Computed values

crystal & system & functional & remark & result \\
\hline
bare α-Al2O3(0001) & reaction SiH2(NHtBu)2 → SiH2(NHtBu)* + NHtBu* (dissociative adsorption), 1.37 nm² supercell & transition-state theory on r2SCAN+rVV10 & this method missed its lab check on barriers & log10 surface reaction rate constant (s⁻¹, from the adsorbed state, 100 °C) 4.0; log10 surface reaction rate constant (s⁻¹, from the adsorbed state, 200 °C) 6.0; log10 surface reaction rate constant (s⁻¹, from the adsorbed state, 300 °C) 7.3; log10 surface reaction rate constant (s⁻¹, from the adsorbed state, 400 °C) 8.2 \\
Si0.5Ge0.5(100)-(2×1), with one Cl on each dimer atom & one impact of a neutral 50 eV Ar atom, incident along the normal, on a line that passes 1.58 Å from Cl 1.9 Å above the top and 1.82 Å from Si 2.5 Å below the top, slab at 0 K, depths below the host's highest atom, negative above it & r2SCAN molecular dynamics & one trajectory, not a mean & potential energy gained by the system at time 27.4 fs 5.51 eV; potential energy gained by the system at time 32.1 fs 2.90 eV; potential energy gained by the system at time 61.1 fs 28.06 eV; potential energy gained by the system at time 168.6 fs 33.26 eV; potential energy gained by the system at time 336.6 fs 27.18 eV; potential energy gained by the system at time 543.6 fs 23.24 eV \\
P vacancy near the interface of Al₂O₃ on InP(001) with In surface termination & interface 1 (Al₂O₃ on the upper cation-terminated (001) face of InP), 2.0 Å into InP, bonded to 4 In & HISS & one site in one model; includes a wider rearrangement of the stack; not converged with the cell's size; a charge may be bound only by the small cell; the same calculation in HSE06 missed its lab check & (0/-1) charge transition level above the VBM of InP 1.54 eV \\
Mg at the Σ7 (0001) twist grain boundary in hcp Ru & one solute atom per 1.33 nm² & DFT (r2SCAN) & only its sign was checked against measurements & Δ(2γ_int) per solute atom in the Rice-Wang model, solute at its most stable site on either fracture surface (negative = embrittling) -1.04 eV; W_sep(segregated) − W_sep(clean), solute at the lowest-energy site on either fracture surface -0.13 J/m2 \\